DFT results

formula, space group, system, functional, WF [eV]
TiNbN2, P-6m2, "(11-20) surface, 7.3 Å film", PBEsol, 4.02
Mn2ZnAl, P4/mmm, "(110) surface, 7.7 Å film", PBEsol, 4.42